We ran optB86b-vdW on silicon monotelluride (P63mc, No. 186) and found that its calculated density is 5.04 g/cm3, its formation energy with respect to competing phases is 58 meV atom⁻¹ and its DOS(EF) is 0.08 per eV per atom. We ran r²SCAN on Sc2Hf3CN4 (I4/mmm, No. 139) and found that its calculated density is 9.87 g/cm3, its formation energy with respect to competing phases is 12 meV atom⁻¹, its cohesive energy Ec is 7.31 eV atom⁻¹ and its DOS(EF) is 0.18 per eV per atom. We ran r2SCAN+U on Ni5Pt3O12 (R3c) and found that its calculated density is 8.73 g/cm3, its formation energy with respect to competing phases is 29 meV atom⁻¹ and its DOS(EF) is 0.28 per eV per atom. We ran r²SCAN on aluminum orthoarsenate (P-1, No. 2) and found that its calculated density is 4.09 g/cm3, its formation energy with respect to competing phases is 21 meV atom⁻¹ and its cohesive energy Ec is 5.12 eV atom⁻¹. When AlAsO4 (alarsite, P3121) is measured, the density is 3.32 g/cm³. We ran r²SCAN on Sr3Nb4O12F2 (C2/c) and found that its calculated density is 4.95 g/cm3 and its cohesive energy Ec is 6.46 eV atom⁻¹. When K3Ir4P4 (I4/mmm, No. 139) is calculated with r2SCAN+rVV10, the calculated density is 6.47 g/cm3, the cohesive energy Ec is 4.95 eV atom⁻¹ and the DOS(EF) is 0.348 per eV per atom. We ran r2SCAN+D4 on promethium triiodide (P63/mmc, No. 194) and found that its calculated density is 4.23 g/cm3 and its formation energy with respect to competing phases is 81 meV atom⁻¹. When hexagonal WSi2 (P6222) is calculated with r²SCAN, the calculated density is 9.96 g/cm3, the formation energy with respect to competing phases is 72 meV atom⁻¹ and the cohesive energy Ec is 6.01 eV atom⁻¹. As measured, WSi2 (P6222) has a density of 10.12 g/cm³ (CrSi2 type (C40), X-ray density).